First-principles data

formula, symmetry, theory, remark, result, measured
Ce2ThS3, P-3m1, DFT (r2SCAN), -, maximum local moment m_max 0.97 Bohr magnetons; μ_0M_s 0.00 T; magnitude of the spin polarisation of the Fermi-level density of states 0.00 %; FM stabilisation energy against the most favourable competing order -8 meV per magnetic atom, -
MnRuSn, C2/m, DFT (r2SCAN), the magnetic order is undecided, maximum local moment m_max 3.93 Bohr magnetons; μ_0M_s 0.54 T; magnitude of the spin polarisation of the Fermi-level density of states 17 %; FM stabilisation energy against the most favourable competing order -7 meV per magnetic atom, -
V4Co2N, Fd-3m, DFT (r2SCAN), -, maximum local moment m_max 1.23 Bohr magnetons; μ_0M_s 0.50 T; magnitude of the spin polarisation of the Fermi-level density of states 48 %; FM stabilisation energy against the most favourable competing order 27 meV per magnetic atom, -
Ti2V(PO4)3, Cmcm, r²SCAN+U, -, maximum local moment m_max 1.52 Bohr magnetons; μ_0M_s 0.00 T; FM stabilisation energy against the most favourable competing order -22 meV per magnetic atom, -
Ca2NiTeO6, P21/c, r²SCAN+U, -, maximum local moment m_max 1.71 Bohr magnetons; μ_0M_s 0.00 T; FM stabilisation energy against the most favourable competing order -5 meV per magnetic atom, -
InCrTeO6, P-31c, DFT (r2SCAN), -, maximum local moment m_max 2.38 Bohr magnetons; μ_0M_s 0.00 T; FM stabilisation energy against the most favourable competing order -8 meV per magnetic atom, -
Cu2MgO3, Pmmn, r²SCAN+U, -, maximum local moment m_max 0.63 Bohr magnetons; μ_0M_s 0.00 T; FM stabilisation energy against the most favourable competing order -85 meV per magnetic atom, "ordered moment 0.32 μB (for Cu, very low temperature)"
Fe7Ga, I4/mmm, DFT (r2SCAN), -, maximum local moment m_max 2.71 Bohr magnetons; μ_0M_s 2.18 T; magnitude of the spin polarisation of the Fermi-level density of states 35 %; FM stabilisation energy against the most favourable competing order 82 meV per magnetic atom, -
D019 Ti3In, P63/mmc, r²SCAN+rVV10, -, maximum local moment m_max 0.82 Bohr magnetons; μ_0M_s 0.00 T; magnitude of the spin polarisation of the Fermi-level density of states 0.00 %; FM stabilisation energy against the most favourable competing order -26 meV per magnetic atom, -
Ag2NiF6, P21/c, DFT (r2SCAN), -, maximum local moment m_max 1.39 Bohr magnetons; μ_0M_s 0.00 T; FM stabilisation energy against the most favourable competing order -64 meV per magnetic atom, -
CaNi4O6, Cmcm, r²SCAN+rVV10, -, maximum local moment m_max 1.57 Bohr magnetons; μ_0M_s 0.00 T; magnitude of the spin polarisation of the Fermi-level density of states 0.00 %; FM stabilisation energy against the most favourable competing order -27 meV per magnetic atom, -
Dy2MnTcO6, P21/c, r²SCAN+U, 4f moments left out, maximum local moment m_max 4.12 Bohr magnetons; μ_0M_s 0.20 T; FM stabilisation energy against the most favourable competing order -101 meV per magnetic atom, -
Cr3MnGa2, P4mm, DFT (r2SCAN), the magnetic order is undecided, maximum local moment m_max 3.47 Bohr magnetons; μ_0M_s 0.07 T; magnitude of the spin polarisation of the Fermi-level density of states 12 %, -
manganese(II) bromide (MnBr2), P-3m1, r²SCAN+U+rVV10, -, maximum local moment m_max 4.57 Bohr magnetons; μ_0M_s 0.00 T; FM stabilisation energy against the most favourable competing order -1 meV per magnetic atom, "ordered moment 5 μB (trigonal, for Mn, 1.35 K)"
Ba2Co(SO3)3, P-1, r²SCAN+U, -, maximum local moment m_max 2.60 Bohr magnetons; μ_0M_s 0.00 T; FM stabilisation energy against the most favourable competing order -1 meV per magnetic atom, -
AlTa2O6, P42/mnm, DFT (r2SCAN), -, maximum local moment m_max 0.18 Bohr magnetons; μ_0M_s 0.00 T; FM stabilisation energy against the most favourable competing order -11 meV per magnetic atom, -